Computed values

| Formula | Case | Method | Remark | Result |
|---|---|---|---|---|
| CaMgSi2O6 glass | reaction Mg-O + H2O → Mg-OH + H-O of one molecule with one Mg-O bond, for the bond with the lowest-energy transition state found | rev-vdW-DF2 on r2SCAN+rVV10 geometries | barely checked against measurements; a learned potential made the glass; probably about 0.2 eV too low, to judge by coupled cluster on molecules; the search is unsure in glasses with a metal; the molecule may have easier ways to react; the attacked bond doesn't fully break; includes the molecule's move from another atom, where it may react more easily | activation barrier (from the molecule's lowest state beside the bond) 0.29 eV |
| methylated a-SiO2 representing SiOCH, with surface densities of 2.8 nm⁻² for Si-CH3 and 1.4 nm⁻² for OH | reaction [C7H5O2]* + Ru(tmm)(CO)3 → [C7H5O2]Ru(tmm)(CO)2* + CO (Ru(tmm)(CO)3 = tricarbonyl(trimethylenemethane)ruthenium) at a full inhibitor layer of benzoic acid (bound by PhCOOH + OH* → C7H5O2* + H2O; 0.7 per nm²), 1.45 nm² periodic slab, gas held at 10 Pa | transition-state theory on optB88-vdW//r2SCAN+rVV10 | not checked against measurements; an unconfirmed saddle; one patch of a glass that a learned potential made; the slab may have a lower form; with estimated vibrations | log10 of the rate constant of the reaction from the adsorbed state in s⁻¹ (250 °C) -4.4 |